Compound  Symmetry  Method  Shortest nearest-neighbor distance [Å]
Hg1 Se1 Te4 Zn4  Cm, No. 8  DFT-HSE06  2.491
Pb5 Sn1 Te6  C2/m, No. 12  DFT-r2SCAN  3.209